LiNb2In2 (I4/mmm) / PBEsol / formation enthalpy: -0.12 eV per atom
Mg3Ga2N4 (P-3m1) / r2SCAN / formation enthalpy: -0.67 eV per atom
Sc2RuSi2 (C2/m) / r2SCAN+rVV10 / formation enthalpy: -0.94 eV per atom
Y3Rh (Pnma) / r2SCAN / formation enthalpy: -0.52 eV per atom
YScC (R3m) / r2SCAN / formation enthalpy: -0.46 eV per atom
Li5Hg3 (P63/mcm) / PBEsol / formation enthalpy: -0.33 eV per atom
Ba2Cd(BO3)2 (C2/m) / r2SCAN / formation enthalpy: -2.69 eV per atom
PdZrSe2 (P3m1) / r2SCAN / formation enthalpy: -1.06 eV per atom
Sc2MoTc3 (P63/mmc) / r2SCAN / formation enthalpy: -0.26 eV per atom
Hg3Ga (Pm-3m) / r2SCAN / formation enthalpy: 0.11 eV per atom
Au3NbSe4 (P-43m) / r2SCAN / formation enthalpy: -0.38 eV per atom
BaPtHgIn2 (I4mm) / r2SCAN+rVV10 / formation enthalpy: -0.64 eV per atom